Calculations on Li$_2$CoCrO$_4$ [C2/m, #12] (+1.5% uniaxial strain along [001]) with hybrid DFT (HSE06) yield a net magnetic moment μ of 0.00 Bohr magnetons per atom.
Calculations on CoPd$_3$ [P4/nmm, #129] (on the lattice of CoNi3) with DFT (r2SCAN) yield a net magnetic moment μ of 0.59 Bohr magnetons per atom. Measurements on unstrained CoPd3 (phase not stated) find a saturation moment per atom of 0.84 μB.
Calculations on pyrochlore Y$_2$V$_2$O$_7$ (at 6 GPa) with hybrid DFT (HSE06) yield a net magnetic moment μ of 0.18 Bohr magnetons per atom.
Calculations on Pd4Ni [R-3m] (spins ferromagnetic) with DFT (r2SCAN) yield a net magnetic moment μ of 0.47 Bohr magnetons per atom.
With DFT (r2SCAN), we obtain for Hf2IrRhCo2Ga2 [P-4m2] a net magnetic moment μ of 0.25 Bohr magnetons per atom.
Calculations on FeSnPb [Ima2, #46] with DFT (r2SCAN) yield a net magnetic moment μ of 0.74 Bohr magnetons per atom.
With DFT-PBEsol, we obtain for SrCrO$_2$ [P4/mmm, #123] (+2% biaxial strain in the (100) plane) a net magnetic moment μ of 0.00 Bohr magnetons per atom.
With optB88-vdW, we obtain for Ru$_4$CoAu$_4$ [I4/mmm, #139] (-1.2% biaxial strain in the (100) plane) a net magnetic moment μ of 0.34 Bohr magnetons per atom.
With DFT (LDA), we obtain for L12 TiCo$_3$ [Pm$\bar{3}$m, #221] (+0.75% uniaxial strain along [111]) a net magnetic moment μ of 0.00 Bohr magnetons per atom.
Calculations on NaNdO$_2$ [R$\bar{3}$m, #166] (at 9 GPa) with MS1 yield a net magnetic moment μ of 0.75 Bohr magnetons per atom.
Calculations on TiInF$_6$ [R$\bar{3}$, #148] with WC yield a net magnetic moment μ of 0.12 Bohr magnetons per atom.
With hybrid DFT (HSE06), we obtain for Ti$_2$CrMo [P4/mmm, #123] (on the lattice of V2CrMo) a net magnetic moment μ of 0.69 Bohr magnetons per atom.
Calculations on CrAsS$_4$ [C2/m, #12] (started as C2/m (form 1)) with rVV10 yield a net magnetic moment μ of 0.49 Bohr magnetons per atom.
Calculations on FeMn$_2$PtNi$_4$ [Pmmm, #47] with DFT (r2SCAN) (remark: not the ground state) yield a net magnetic moment μ of 1.71 Bohr magnetons per atom.
Calculations on Sr3CoZnO6 [R-3c] (spins ferromagnetic) with DFT-PBEsol yield a net magnetic moment μ of 0.09 Bohr magnetons per atom.
Calculations on VW3Se5Te3 [P3m1] with rVV10 yield a net magnetic moment μ of 0.08 Bohr magnetons per atom.